Computed values

Crystal, Case, Method, Remark, Result
"initially bare Ge(100), with buckled dimers (p(2×2)), after adsorbing 12.5 H per nm²", "reaction 1/2 H2(g) → H(surface), 1.28 nm² cell", RPA@PBEsol//r2SCAN+rVV10, "r2SCAN+rVV10 missed its lab check on metals; a rebuilt layer, which a real surface needn't reach", "integral reaction energy at this coverage, averaged from zero coverage -0.21 eV"
α-cristobalite SiO2(101) (4.9 single silanols nm⁻²) following replacement of 4.9 OH nm⁻² by F, "reaction OH(surface) + HF(g) → F(surface) + H2O(g), 1.63 nm² surface cell", RPBE//r2SCAN+rVV10, not checked against measurements, "integral reaction energy at this coverage, averaged from zero coverage -0.40 eV; mean differential reaction energy over the coverage step from 3.7 per nm² to this coverage -0.36 eV"
"bare AlN(10-10) following hydrogen adsorption, 4.3 × 10¹⁴ cm⁻² H added", "reaction 1/2 H2(g) → H(surface), 0.93 nm² surface cell", rev-vdW-DF2//r2SCAN+rVV10, not checked against measurements, "integral reaction energy at this coverage, averaged from zero coverage -0.87 eV; mean differential reaction energy over the coverage step from 2.2 per nm² to this coverage -0.96 eV"
"initially bare monoclinic HfO2(-111), after replacing 5.3 O per nm² by 2 F each", "reaction O(surface) + F2(g) → 2 F(surface) + 1/2 O2(g), 1.31 nm² cell", HSE06//r2SCAN+rVV10, not checked against measurements, "integral reaction energy at this coverage, averaged from zero coverage -4.97 eV"
"bare NiAl(110) following fluorine adsorption, 26.0 × 10¹⁴ cm⁻² F added", "reaction HF(g) → F(surface) + 1/2 H2(g), 0.92 nm² surface cell", rev-vdW-DF2//r2SCAN+rVV10, "r2SCAN+rVV10 missed its lab check; a rebuilt layer, which a real surface needn't reach", "integral reaction energy at this coverage, averaged from zero coverage -1.53 eV"
"rearranged form of bare β-Si3N4(0001), after replacing 0.7 N per nm² by 3 Cl each", "reaction N(surface) + 3/2 Cl2(g) → 3 Cl(surface) + 1/2 N2(g), 1.50 nm² cell", rev-vdW-DF2//r2SCAN+rVV10, "not checked against measurements; a rebuilt layer, which a real surface needn't reach; its edge-sharing tetrahedra may be unusually reactive", "integral reaction energy at this coverage, averaged from zero coverage -7.66 eV"
"initially bare Al(110), after adsorbing 17.8 S per nm²", "reaction S(g) → S(surface), 0.90 nm² cell", r2SCAN+rVV10, "this method missed its lab check; a rebuilt layer, which a real surface needn't reach", "integral reaction energy at this coverage, averaged from zero coverage -5.07 eV"
"rearranged form of amorphous InGaZnO4 with OH, after replacing 5.2 OH per nm² by F", "reaction OH(surface) + HF(g) → F(surface) + H2O(g), 1.16 nm² cell", rev-vdW-DF2//r2SCAN+rVV10, not checked against measurements; one patch of a glass that a learned potential made, "integral reaction energy at this coverage, averaged from zero coverage -0.15 eV; mean differential reaction energy over the coverage step from 3.4 per nm² to this coverage -0.02 eV"
clean (101) surface of anatase TiO2 with 3.4 O nm⁻² exchanged for F at a ratio of 2 F per O, "reaction O(surface) + F2(g) → 2 F(surface) + 1/2 O2(g), 1.16 nm² surface cell", HSE06//r2SCAN+rVV10, not checked against measurements, "integral reaction energy at this coverage, averaged from zero coverage -4.51 eV"
"H-adsorbed bixbyite-phase In2O3(111) (surface density 13.5 H nm⁻², no preadsorbed species)", "reaction 1/2 H2(g) → H(surface), 1.78 nm² surface cell", r2SCAN+rVV10, "not checked against measurements; a rebuilt layer, which a real surface needn't reach; electrons probably enter the slab's conduction band, so it's sensitive to the cell and method", "integral reaction energy at this coverage, averaged from zero coverage -0.14 eV; mean differential reaction energy over the coverage step from 10.1 per nm² to this coverage 0.13 eV"
"initially bare Cu(111), after adsorbing 18.2 H per nm²", "reaction H(g) → H(surface), 0.66 nm² cell", r2SCAN+rVV10, this method missed its lab check, "integral reaction energy at this coverage, averaged from zero coverage -2.58 eV"
"initially unpassivated, dimerized silicon (100) in the buckled p(2×2) structure, after adsorbing 13.5 bromine atoms per nm²", "reaction HBr(g) → Br(surface) + 1/2 H2(g), 1.18 nm² surface cell", r2SCAN+rVV10, "this method missed its lab check on metals; a rebuilt layer, which a real surface needn't reach", "integral reaction energy at this coverage, averaged from zero coverage -1.23 eV"
initially clean Ir(100) after adsorption of 27.2 H atoms per nm², "reaction H(g) → H(surface), 1.18 nm² surface cell", RPBE//r2SCAN+rVV10, r2SCAN+rVV10 missed its lab check, "integral reaction energy at this coverage, averaged from zero coverage -2.59 eV"
rearranged bare β-Ga2O3(010) after HCl adsorption to a coverage of 7.3 nm⁻², "reaction HCl(g) → HCl(surface, split or whole), 1.37 nm² surface cell", rev-vdW-DF2//r2SCAN+rVV10, "not checked against measurements; a rebuilt layer, which a real surface needn't reach", "integral reaction energy at this coverage, averaged from zero coverage -1.70 eV; mean differential reaction energy over the coverage step from 5.1 per nm² to this coverage -1.16 eV"
"Si0.5Ge0.5(100), with OH on each dimer's Si and H on its Ge, on alternate sides of the row, after replacing 3.3 OH per nm² by Cl", "reaction OH(surface) + 1/2 Cl2(g) → Cl(surface) + 1/2 O2(g) + 1/2 H2(g), 1.23 nm² cell", RPBE//r2SCAN+rVV10, r2SCAN+rVV10 missed its lab check on metals; one random arrangement of the alloy, "integral reaction energy at this coverage, averaged from zero coverage 1.22 eV"
initially clean Mo(110) after adsorption of 4.8 S atoms per nm², "reaction S(g) → S(surface), 0.84 nm² surface cell", RPBE//r2SCAN+rVV10, r2SCAN+rVV10 missed its lab check, "integral reaction energy at this coverage, averaged from zero coverage -5.64 eV"
initially clean Ru(0001) after adsorption of 15.9 F atoms per nm², "reaction 1/2 F2(g) → F(surface), 0.76 nm² surface cell", RPBE//r2SCAN+rVV10, r2SCAN+rVV10 missed its lab check, "integral reaction energy at this coverage, averaged from zero coverage -2.21 eV; mean differential reaction energy over the coverage step from 11.9 per nm² to this coverage -1.24 eV"
initially clean Rh(100) after adsorption of 3.5 O atoms per nm², "reaction O(g) → O(surface), 1.15 nm² surface cell", rev-vdW-DF2//r2SCAN+rVV10, r2SCAN+rVV10 missed its lab check, "integral reaction energy at this coverage, averaged from zero coverage -5.28 eV"
"initially bare W(110), after adsorbing 1.2 F per nm²", "reaction F(g) → F(surface), 0.85 nm² cell", rev-vdW-DF2//r2SCAN+rVV10, r2SCAN+rVV10 missed its lab check, "integral reaction energy at this coverage, averaged from zero coverage -5.06 eV"
"hydroxylated rutile SnO2(110), with 4.7 terminal OH and 4.7 bridging OH per nm², after replacing 9.3 OH per nm² by Cl", "reaction OH(surface) + 1/2 Cl2(g) → Cl(surface) + 1/2 O2(g) + 1/2 H2(g), 1.29 nm² surface cell", r2SCAN+rVV10, not checked against measurements; sensitive to the slab's thickness, "integral reaction energy at this coverage, averaged from zero coverage 1.56 eV"
"initially bare TiN(100), after adsorbing 11.2 O per nm²", "reaction O(g) → O(surface), 0.71 nm² cell", r2SCAN+rVV10, "not checked against measurements; a rebuilt layer, which a real surface needn't reach; the slab may be too thin", "integral reaction energy at this coverage, averaged from zero coverage -6.17 eV"
"bare RuAl(110) following nitrogen adsorption, 1.0 × 10¹⁴ cm⁻² N added", "reaction 1/2 N2(g) → N(surface), 1.00 nm² surface cell", r2SCAN+rVV10, this method missed its lab check; r2SCAN+rVV10's magnetism here may be an artefact, "integral reaction energy at this coverage, averaged from zero coverage -0.98 eV"
"GaN(0001) with 75% of the surface Ga atoms terminated by OH and 25% by H2O, after replacement of 8.6 OH/nm² with F", "reaction OH(surface) + 1/2 F2(g) → F(surface) + 1/2 O2(g) + 1/2 H2(g), 1.05 nm² surface cell", r2SCAN+rVV10, not checked against measurements; the polar slab has an unscreened field; the starting surface has a lower form, "integral reaction energy at this coverage, averaged from zero coverage -0.53 eV"
clean (100) surface of cubic TaN after uptake of 2.6 Cl atoms/nm², "reaction 1/2 Cl2(g) → Cl(surface), 0.77 nm² surface cell", RPBE//r2SCAN+rVV10, not checked against measurements; the starting surface has a lower form, "integral reaction energy at this coverage, averaged from zero coverage -2.44 eV; mean differential reaction energy over the coverage step from 1.3 per nm² to this coverage -2.38 eV"
"initially bare NiSi(010), in the setting Pnma, whose b is the shortest axis, after adsorbing 3.5 Br per nm²", "reaction Br(g) → Br(surface), 1.13 nm² cell", r2SCAN+rVV10, "not checked against measurements; a rebuilt layer, which a real surface needn't reach; the starting surface has a lower form", "integral reaction energy at this coverage, averaged from zero coverage -3.27 eV"
initially clean Ni(100) after adsorption of 12.5 S atoms per nm², "reaction H2S(g) → S(surface) + H2(g), 0.96 nm² surface cell", r2SCAN+rVV10, "this method missed its lab check; a rebuilt layer, which a real surface needn't reach; this coverage is unstable against its neighbours, or a lower structure was missed", "integral reaction energy at this coverage, averaged from zero coverage -1.72 eV"
"initially clean monoclinic ZrO2(-111) with 0.8 × 10¹⁴ O atoms per cm² replaced, each by 2 F atoms", "reaction O(surface) + 2 HF(g) → 2 F(surface) + H2O(g), 1.33 nm² surface cell", HSE06//r2SCAN+rVV10, not checked against measurements, "integral reaction energy at this coverage, averaged from zero coverage -2.28 eV"
HCl-modified α-Al2O3(0001) (5.1 molecules/nm² adsorbed on the bare surface), "reaction HCl(g) → HCl(surface, split or whole), 1.37 nm² surface cell", r2SCAN+rVV10, not checked against measurements, "integral reaction energy at this coverage, averaged from zero coverage -2.09 eV; mean differential reaction energy over the coverage step from 2.9 per nm² to this coverage -1.96 eV"
"originally adsorbate-free diamond(100) with rows of non-buckled dimers in 2×1 order, with 4.0 F nm⁻² added by adsorption", "reaction HF(g) → F(surface) + 1/2 H2(g), 1.01 nm² surface cell", HSE06//r2SCAN+rVV10, r2SCAN+rVV10 missed its lab check on metals; r2SCAN+rVV10's magnetism here may be an artefact, "integral reaction energy at this coverage, averaged from zero coverage -1.02 eV"
"initially bare Pd(111), after adsorbing 11.4 H per nm²", "reaction H(g) → H(surface), 0.79 nm² cell", rev-vdW-DF2//r2SCAN+rVV10, r2SCAN+rVV10 missed its lab check; r2SCAN+rVV10's magnetism here may be an artefact, "integral reaction energy at this coverage, averaged from zero coverage -2.93 eV"
"initially bare RuO2(110), after replacing 3.4 O per nm² by 2 Cl each", "reaction O(surface) + 2 HCl(g) → 2 Cl(surface) + H2O(g), 1.18 nm² surface cell", r2SCAN+rVV10, not checked against measurements; its electronic state is in doubt, "integral reaction energy at this coverage, averaged from zero coverage -2.20 eV; mean differential reaction energy over the coverage step from 0.9 per nm² to this coverage -2.13 eV"